Calculated properties

Q: What does hybrid DFT (HSE06) give for a Pd dopant on a Ga site in wurtzite gallium mononitride (P6<sub>3</sub>mc) (charge +1, spin 1, about C3v symmetry, nucleus: Ga with 4 N at 1.93 to 2.00 Å, 3.23 Å from the atom with the most spin, mean of 3 alike) (remark: the isotropic part lacks core polarization)?
A: The isotropic ⁶⁹Ga hyperfine coupling a is 7.23 MHz and the axial ⁶⁹Ga hyperfine coupling b (A∥ = a + 2b) is 1.17 MHz.

Task: estimate the DD-PBE0 on HSE06 geometries result for Fe on Ga's site next to Zn on Ga's site in β-Ga2O3 (C2/m) (charge +2, spin 3, on the Ga site with 4 O at a mean 1.84 Å and the Ga site with 6 O at a mean 2.00 Å, about C1 symmetry, nucleus: Ga with 4 O at 1.82 to 1.87 Å, 6.59 Å from the atom with the most spin) (remark: the ground state is unsure; the isotropic part lacks core polarization).
Answer: isotropic ⁶⁹Ga hyperfine coupling a -10.6 MHz and axial ⁶⁹Ga hyperfine coupling b (A∥ = a + 2b) 0.18 MHz